Simulation summary

We ran HSE06 on r2SCAN geometries on an O atom (bonded to 3 In and 1 Ga; 2.62 Å from the defect) at an O vacancy (charge 0; the missing O was bonded to 2 In and 1 Zn; nearest metals Zn at 1.7 Å, In at 1.8 Å, In at 2.2 Å, Zn at 2.7 Å and Zn at 3.1 Å) in InGaZnO4 in the amorphous phase (remark: such values missed their lab check; a learned potential made the glass) and found that its ¹⁷O quadrupolar coupling constant C_Q is -1.66 MHz.
When an O atom (bonded to 2 Ga and 1 Zn at 1.84 to 1.99 Å) in amorphous indium gallium zinc oxide with an atomic ratio of In:Ga:Zn = 1:4:1 (defect-free, quenched sample 2) is calculated with HSE06 on r2SCAN geometries (remark: such values missed their lab check; a learned potential made the glass), the ¹⁷O quadrupolar coupling constant C_Q is 5.77 MHz.
We ran LAK on r2SCAN geometries on an O atom (bonded to 4 In at 2.11 to 2.40 Å) in In2O3 in the amorphous phase (defect-free, quenched sample 4) (remark: such values missed their lab check; a learned potential made the glass) and found that its ¹⁷O quadrupolar coupling constant C_Q is -1.92 MHz.
When an O atom (bonded to 3 Ga and 1 Zn; 2.87 Å from the defect) at an O vacancy (charge 0; the missing O was bonded to 1 In, 1 Ga and 1 Zn; nearest metals Ga at 1.4 Å, Zn at 1.6 Å, In at 2.4 Å, Ga at 3.1 Å and In at 3.4 Å) in amorphous indium gallium zinc oxide with an atomic ratio of In:Ga:Zn = 1:3:2 is calculated with LAK on r2SCAN geometries (remark: such values missed their lab check; a learned potential made the glass), the ¹⁷O quadrupolar coupling constant C_Q is 3.64 MHz.
When an O atom (bonded to 2 Ga and 1 Zn; 2.48 Å from the defect) at interstitial H (charge -1; as a hydroxyl; nearest metals Ga at 2.3 Å, Ga at 2.4 Å, Ga at 2.4 Å, Ga at 2.9 Å and Ga at 3.0 Å) in amorphous Ga-Zn oxide (Ga:Zn = 5:1) is calculated with LAK on r2SCAN geometries (remark: such values missed their lab check; a learned potential made the glass; metals trap two of the electrons, and in HSE06 such forms are almost never as stable as charge +1), the ¹⁷O quadrupolar coupling constant C_Q is 4.75 MHz.
When an O atom (bonded to 3 In; 3.20 Å from the defect) at an O vacancy (charge +2; the missing O was bonded to 3 In; nearest metals In at 2.1 Å, In at 2.3 Å, In at 2.5 Å, In at 2.9 Å and In at 3.4 Å) in amorphous In-Ga-Zn oxide (In:Ga:Zn = 10:1:1) is calculated with HSE06 on r2SCAN geometries (remark: such values missed their lab check; a learned potential made the glass), the ¹⁷O quadrupolar coupling constant C_Q is 6.09 MHz.
We ran LAK on r2SCAN geometries on an O atom (bonded to 2 In, 1 Ga and 1 Zn; 3.89 Å from the defect) at an O vacancy holding two H (charge +2; as one H on metal and a hydroxyl; the missing O was bonded to 1 In, 1 Ga and 2 Zn; nearest metals In at 1.8 Å, Zn at 2.0 Å, Zn at 2.2 Å, Ga at 2.4 Å and Zn at 3.6 Å) in amorphous indium gallium zinc oxide with an atomic ratio of In:Ga:Zn = 2:1:1 (remark: such values missed their lab check; a learned potential made the glass) and found that its ¹⁷O quadrupolar coupling constant C_Q is 0.60 MHz.
We ran HSE06 on r2SCAN geometries on an O atom (bonded to 1 In, 1 Ga and 1 Zn; to 2 In, 1 Ga and 1 Zn without the defect; 3.58 Å from the defect) at an O vacancy (charge +2; the missing O was bonded to 1 In, 1 Ga and 1 Zn; nearest metals In at 2.8 Å, Zn at 2.9 Å, Ga at 3.1 Å, In at 3.3 Å and Ga at 3.5 Å) in amorphous In-Ga-Zn oxide (In:Ga:Zn = 2:3:1) (remark: such values missed their lab check; a learned potential made the glass; includes a lasting rearrangement of the glass) and found that its ¹⁷O quadrupolar coupling constant C_Q is 5.68 MHz.